With r2SCAN+rVV10, we obtain for C12H23N2P (Cmc21) a mean atomic volume of 9 Å3/atom. Calculations on Ca3Ge5 (P-62m) with r2SCAN yield a shortest Ge–Ge bond length of 2.50 Å and a nearest-neighbour Ca–Ge distance of 3.15 Å.